formula; space group; case; functional; remark; result
ordered PbS0.5Se0.5; P4/mmm; -; PBEsol; -; calculated HOMO-LUMO gap 0.071 eV
BGaP2; R3m; neutral Ga vacancy (V_Ga), periodic cell with 28 atoms; PBEsol+D3; -; calculated HOMO-LUMO gap 0.000 eV
CdCu2SnTe4; I-42m; -; PBEsol0; -; calculated HOMO-LUMO gap 1.258 eV
CuMgP; Pnma; Pb incorporated on the Cu sublattice (Pb_Cu), 1-in-8 replacement; revPBE; -; calculated HOMO-LUMO gap 0.000 eV
O3Sc2; R-3c; As incorporated on the O sublattice (As_O), 1-in-24 replacement; r²SCANh; -; "calculated HOMO-LUMO gap 1.739 eV; total spin moment per cell 1 μ_B; largest local spin magnetic moment μ_spin 0.338 μ_B"
CdO; Fm-3m; Cr incorporated on the Cd sublattice (Cr_Cd), 6.25% Cr-doped; AM05; doubtful: the moment doesn't fit the electron count, so bands are partly filled on this k-mesh; calculated HOMO-LUMO gap 0.000 eV
stannite Cu2HgSnSe4; I-42m; Mn substituting for Cu, 25% Mn; r²SCAN+rVV10; doubtful: the moment doesn't fit the electron count, so bands are partly filled on this k-mesh; calculated HOMO-LUMO gap 0.000 eV
AlGa2In3P6; P3m1; neutral Ga interstitial (Ga_i), periodic cell with 36 atoms; PBE; -; calculated HOMO-LUMO gap 0.000 eV
Mo3Te3Tl; P63/m; Se incorporated on the Te sublattice (Se_Te), 16.7% Se-doped; BLYP; -; calculated HOMO-LUMO gap 0.000 eV
W3MoSe4Te4; Pm; neutral W-on-Te antisite (site 4 of 4), 24-atom cell; rVV10; -; calculated HOMO-LUMO gap 0.027 eV
Ag2BiO3; Pc; -; r²SCAN+D3(BJ); -; calculated HOMO-LUMO gap 1.021 eV
cubic HgTe; F-43m; -; AM05; -; calculated HOMO-LUMO gap 0.000 eV
In2PAs; I-42d; neutral P-on-In antisite, 32-atom cell; PBEsol; -; calculated HOMO-LUMO gap 0.000 eV
HgSeTeZn; R3m; neutral antisite Te on the Se sublattice (Te_Se), periodic cell with 28 atoms; revPBE+D3(BJ); -; calculated HOMO-LUMO gap 0.000 eV
tsumoite (BiTe); -; -; r²SCAN+D4; -; calculated HOMO-LUMO gap 0.153 eV
Cl2NiO2Sn; Pmm2; -; vdW-DF-cx; -; calculated HOMO-LUMO gap 0.000 eV
Sn2GeSi5; Cm; -; LDA; -; calculated HOMO-LUMO gap 0.000 eV
hexagonal GeSb4Te7; P-3m1; neutral Te vacancy (site 3 of 4), 36-atom cell; HSE06@PBE; -; calculated HOMO-LUMO gap 0.183 eV
w-InN; -; C incorporated on the N sublattice (C_N), 12.5% C-doped; PBE; -; calculated HOMO-LUMO gap 0.000 eV
AsGa; I-4m2; Fe incorporated on the Ga sublattice (Fe_Ga), +3% biaxial strain in the (001) plane, 1/16 doping; PBEsol; -; calculated HOMO-LUMO gap 0.000 eV
AsNb6P5; C2; neutral antisite As on the P sublattice (As_P) (site 2 of 3), periodic cell with 36 atoms; HSEsol; -; calculated HOMO-LUMO gap 0.197 eV
Hf2P2S; P-3m1; neutral S vacancy (V_S), periodic cell with 30 atoms; PBE; -; calculated HOMO-LUMO gap 0.000 eV
Si3Ge3N8; Pm; Ce substituting for Si (site 3 of 3), 1 in 6; PBE; -; calculated HOMO-LUMO gap 1.307 eV
Cd5Hg2Se8Zn; Cm; -; LDA; -; calculated HOMO-LUMO gap 0.036 eV
Ge5Si5Sn2; P1; -; PW91; -; calculated HOMO-LUMO gap 0.154 eV
Sb4Sc2Se6Te3; P1; neutral Se vacancy (V_Se) (site 5 of 6), periodic cell with 30 atoms; r²SCAN+D3(BJ); -; calculated HOMO-LUMO gap 0.112 eV
1T-HfSe2; P-3m1; P substituting for Se, 25% P; r2SCAN; -; calculated HOMO-LUMO gap 0.000 eV
Ga3Ge4Te4Tl; P1; Pb incorporated on the Ga sublattice (Pb_Ga) (site 2 of 3), 1-in-6 replacement; optB88-vdW; -; calculated HOMO-LUMO gap 0.000 eV
S2Ti; -; vanadium incorporated on the Ti sublattice in a sheet, 1-in-12 replacement; LDA; doubtful: the moment doesn't fit the electron count, so bands are partly filled on this k-mesh; calculated HOMO-LUMO gap 0.000 eV
Zn3TeO6; R3; -; PBEsol; -; calculated HOMO-LUMO gap 1.230 eV
AsIn; P3m1; neutral In vacancy (V_In), periodic cell with 36 atoms; r²SCAN+D3(BJ); doubtful: the moment doesn't fit the electron count, so bands are partly filled on this k-mesh; calculated HOMO-LUMO gap 0.000 eV
wolframite-type MnMoO4; P2/c; Cr incorporated on the Mo sublattice (Cr_Mo), 1-in-4 replacement; RPBE+U; -; calculated HOMO-LUMO gap 0.141 eV